DFT results

amorphous SiO2 with 4.1 OH per nm², reaction [CO2]H* + RuO4 → [CO2]ORuO2(OH)* at a full inhibitor layer of HCOOH (bound by HCOOH + OH* → CHO2* + H2O; 4.1 per nm²), 1.45 nm² cell, gas at 10 Pa by transition-state theory on optB88-vdW//r2SCAN+rVV10 (remark: not checked against measurements; an unconfirmed saddle; one patch of a glass that a learned potential made; the slab has a lower form; with estimated vibrations) => Arrhenius activation energy at 250 °C, relative to the adsorbed state 0.76 eV, base-10 logarithm of the unimolecular rate constant from the adsorbed state in s⁻¹ at 250 °C 3.7, log kb (base 10, backward reaction, s⁻¹) at 250 °C -7.6, log10 of the reaction probability at 250 °C -5.6
a-Al₂O₃ (7.2 OH/nm²), reaction Mo(cht)(CO)3 → Mo(cht)(CO)2* + CO (Mo(cht)(CO)3 = tricarbonyl(cycloheptatriene)molybdenum), 1.11 nm² cell, gas at 10 Pa by transition-state theory on optB88-vdW//r2SCAN+rVV10 (remark: r2SCAN+rVV10 missed its lab check on sticking probabilities; one patch of a glass that a learned potential made; the slab has a lower form) => Arrhenius activation energy at 250 °C, relative to the adsorbed state 1.40 eV, base-10 logarithm of the unimolecular rate constant from the adsorbed state in s⁻¹ at 250 °C -0.7, log kb (base 10, backward reaction, s⁻¹) at 250 °C 6.5, log10 of the reaction probability at 250 °C -8.4
amorphous Si₃N₄ with 4.3 NH₂ and 4.3 NH per 100 Å² of surface, reaction N-H* + Hf(NMe2)4 → N-Hf(NMe2)3* + HNMe2 (Hf(NMe2)4 = tetrakis(dimethylamido)hafnium) at a full inhibitor layer of butylamine (bound by BuNH2 → C4H11N*; 1.7 per nm²), 1.16 nm² cell, gas at 10 Pa by transition-state theory on ωB97M-V//r2SCAN+rVV10 (remark: not checked against measurements; its edge-sharing tetrahedra may be unusually reactive; one patch of a glass that a learned potential made; the reference layer relaxed to a lower form; the slab has a lower form; with estimated vibrations) => Arrhenius activation energy at 250 °C, relative to the adsorbed state 0.49 eV, base-10 logarithm of the unimolecular rate constant from the adsorbed state in s⁻¹ at 250 °C 8.4, log kb (base 10, backward reaction, s⁻¹) at 250 °C 5.6, log10 of the reaction probability at 250 °C -2.1
W (110), bare, reaction HfCp(NMe2)3 → C11H22HfN3* + H* (by C-H scission; HfCp(NMe2)3 = (cyclopentadienyl)tris(dimethylamido)hafnium) at a full inhibitor layer of methanethiol (bound by MeSH → CH3S* + ½ H2; 8.1 per nm²), less one molecule per cell,, 1.48 nm² cell, gas at 10 Pa by transition-state theory on optB88-vdW//r2SCAN+rVV10 (remark: not checked against measurements; an unconfirmed saddle; the reference layer relaxed to a lower form; with estimated vibrations) => Arrhenius activation energy at 250 °C, relative to the adsorbed state 2.34 eV, base-10 logarithm of the unimolecular rate constant from the adsorbed state in s⁻¹ at 250 °C -14.3, log10 of the reaction probability at 250 °C -26.1
pristine TiN(100), reaction HfCp2Cl2 → Hf(C5H5)Cl2* + C5H5* (HfCp2Cl2 = dichlorobis(cyclopentadienyl)hafnium), 1.16 nm² cell, gas at 10 Pa by transition-state theory on rev-vdW-DF2//r2SCAN+rVV10 (remark: this method missed its lab check on sticking probabilities; the path was followed in a higher electronic state) => Arrhenius activation energy at 250 °C, relative to the adsorbed state 1.08 eV, base-10 logarithm of the unimolecular rate constant from the adsorbed state in s⁻¹ at 250 °C 2.2, log kb (base 10, backward reaction, s⁻¹) at 250 °C -6.6, log10 of the reaction probability at 250 °C -6.0
aminated m-HfO₂(001) (3.8 μ-NH₂ and 3.8 μ-OH per nm²), reaction N-H* + SiMe3(NMe2) → N-SiMe3* + HNMe2 (SiMe3(NMe2) = (dimethylamino)trimethylsilane), 1.06 nm² cell, gas at 10 Pa by transition-state theory on rev-vdW-DF2//r2SCAN+rVV10 (remark: this method missed its lab check on sticking probabilities; a lower path may exist; the slab has a lower form) => Arrhenius activation energy at 250 °C, relative to the adsorbed state 1.50 eV, base-10 logarithm of the unimolecular rate constant from the adsorbed state in s⁻¹ at 250 °C -3.6, log kb (base 10, backward reaction, s⁻¹) at 250 °C -3.5, log10 of the reaction probability at 250 °C -16.3
Ru (0001), bare, reaction iPrOH → C3H7O* + H* (by C-H scission; iPrOH = isopropanol), 1.01 nm² cell, gas at 10 Pa by transition-state theory on r2SCAN+rVV10 (remark: this method missed its lab check on sticking probabilities) => Arrhenius activation energy at 250 °C, relative to the adsorbed state 0.47 eV, log10 of the attempt frequency for reaction from the adsorbed state in s⁻¹ at 250 °C 12.1, base-10 logarithm of the unimolecular rate constant from the adsorbed state in s⁻¹ at 250 °C 7.6, log kb (base 10, backward reaction, s⁻¹) at 250 °C 4.4, log10 of the reaction probability at 250 °C -0.1